DFT results

DFT (r2SCAN) predicts that Ga2In2B4AsP7 in #1 (ordered, space group P1, 17% unlike pairs) (remark: doubtful: a label or description may not fit the structure that was computed) has a theoretical band gap of 0.60 eV.

DFT (r2SCAN) predicts that Al3GaN2P2 in #156 has a lattice constant a of 3.501 Å, a lattice constant c of 11.53 Å, a density of 3.264 g/cm³, a mean distance to the nearest neighbour of 2.062 Å, a shortest distance from Al to its first shell of neighbours of 1.894 Å and a longest distance from Al to its first shell of neighbours of 2.349 Å.